Simulation summary

low-density amorphous InGaZnO₄ (mass density 5.24 g/cm³) containing an H_i defect, charge state +1, present as –OH, cation shell of O: Ga (1.92 Å), In (2.24 Å), Zn (2.35 Å), second O neighbor of H at 1.62 Å
functional: DFT (r2SCAN)
remark: a learned potential made the glass; this method's wavenumbers just missed their lab check
ν_O-H (harmonic): 3074 cm^-1
O–H bond length: 0.996 Å
Bader charge on H: 0.62 e

interstitial hydrogen in amorphous indium gallium oxide (In:Ga = 1:5), charge state +1, OH group bound to Ga (1.96 Å) and In (2.15 Å) through O, H···O distance to the next O 1.69 Å
functional: DFT (r2SCAN)
remark: a learned potential made the glass; this method's wavenumbers just missed their lab check
ν_O-H (harmonic): 3120 cm^-1
O–H bond length: 0.995 Å
Bader charge on H: 0.61 e

interstitial hydrogen in amorphous gallium zinc oxide (Ga:Zn = 2:1), charge +1, hydroxyl O bonded to Ga at 1.94 and 2.01 Å, next O at 2.01 Å from H
functional: DFT (r2SCAN)
remark: a learned potential made the glass; this method's wavenumbers just missed their lab check
ν_O-H (harmonic): 3406 cm^-1
O–H bond length: 0.983 Å
Bader charge on H: 0.61 e

hydrogen interstitial in a-Ga₂O₃, charge -1, hydroxyl O bonded to Ga at 1.89 and 1.95 Å, next O at 2.04 Å from H
functional: DFT (r2SCAN)
remark: a learned potential made the glass; this method's wavenumbers just missed their lab check
ν_O-H (harmonic): 3561 cm^-1
O–H bond length: 0.974 Å
Bader charge on H: 0.62 e